compound & symmetry & functional & result \\
\hline
ScNi & Pm-3m & r2SCAN & density 5.53 g/cm3; energy relative to competing phases -48 meV/atom; cohesion energy 4.81 eV/atom; electronic density of states at the Fermi level N(EF) 0.65 per eV per atom \\
LaLuSe₃ & Cmcm & r2SCAN+rVV10 & density 6.94 g/cm3; energy relative to competing phases -10 meV/atom; cohesion energy 5.63 eV/atom \\